Simulation summary

r2SCAN predicts that CoNi$_3$Si$_8$ (cobalt nickel silicide) [Pmmm, No. 47] has a formation energy of -0.40 eV atom⁻¹. PBE predicts that CuPt-ordered InAs$_{0.5}$Sb$_{0.5}$ [R3m, No. 160] has a formation energy of -0.18 eV atom⁻¹. PBEsol gives Cu4SnN4 [P-43m] a formation energy of 0.66 eV atom⁻¹. r2SCAN+D3(BJ) predicts that ordered InTe$_{0.5}$Se$_{0.5}$ [Cm, No. 8] has a formation energy of -0.54 eV atom⁻¹.